First-principles data

tetragonal CuO (P42/mmc), -1.5% [001] uniaxial strain | PBE | mean density of states in a window of roughly ±0.2 eV centred on E_F: 0.551 states/eV per atom | average Fermi velocity: 2.999 10⁵ m/s | total energy per atom referenced to zero strain: 1.990 meV per atom | uniaxial tensile stress (negative in compression): -3.539 GPa
NaFeAs (P4/nmm), +2% uniaxial strain along [001] | PBE (remark: doubtful) | volume: 17.9 A^3/atom
NbMoS4 (P-3m1), +1.6% biaxial strain in the (0001) plane | PBE+D3(BJ) | total energy per atom referenced to zero strain: 6.881 meV per atom | half-trace of the in-plane stress tensor (compression negative): 3.945 GPa
CdI2, free-standing 2D crystal | HSE06@PBE | calculated direct gap E_g,dir: 3.564 eV